Calculated properties

Q: What does HISS give for an O vacancy holding one H in amorphous In-Zn oxide (In:Zn = 2:1) (site average, E$_{F}$ at the conduction-band edge, referenced to ½O$_{2}$ and ½H$_{2}$) (remark: a learned potential made the glass; not checked against measurements; some of its traps are shallow in r2SCAN, and may ionise in a larger cell)?
A: The energy required to form the defect in charge state -1 is 4.62 eV.

Task: estimate the r²SCAN+rVV10 result for the reaction Si-CH3 + H2O → Si-OH + CH4 of one molecule with one Si-CH3 bond in methyl-terminated OSG (SiCOH) with Me/Si = 1.0 (Si$_{22}$C$_{22}$O$_{33}$H$_{66}$ cell) (one site picked for a low-lying product, d(Si–C) = 1.83 Å, attacked Si bound to 3 O + 1 C, leaving C to 3 H + 1 Si, ∠Si–C–X = 108°, 111°, 113°) (remark: this method missed its lab check on reaction energies; the glass is a bond-switching model).
Answer: ΔE$_{r}$ (free gas + empty glass → reacted glass + free gaseous byproduct, < 0 if favorable) -1.42 eV

Q: What does HSE06 hybrid DFT give for interstitial H in amorphous InGaZnO4 (cooled at 270 K/ps) (remark: a learned potential made the glass; the activation energy is too high, to judge by measurements)?
A: The standard deviation over samples of the long-range migration barrier from the deepest site, charge +1 is 0.15 eV.

Q: What does r²SCAN ΔSCF on r²SCAN+rVV10 geometries give for a surface Ru atom (bonded to H and 9 Ru, and to Si of the adsorbate; 1.1 Å below the adsorbate-free surface's top heavy atom) beside reacted SiH2I2 (split into HISi (on O and Ru), H (on Ru) and I (on Ru)) on Ru(0001), with a quarter layer of O in hcp hollows (2×2) (coverage 0.99 per nm²) (remark: its lab check passed, but had no case like this; other products may be lower)?
A: The E$_{B}$(Ru 3d5/2) (E$_{F}$ = 0, calibrated to one experimental line) is 279.72 eV, the ΔBE(Ru 3d5/2) vs. the substrate peak is -0.28 eV, the initial-state term of ΔE$_{B}$(Ru 3d5/2) relative to the substrate line is -0.33 eV and the final-state relaxation term in BE(Ru 3d5/2) − BE(substrate Ru 3d5/2) is 0.05 eV.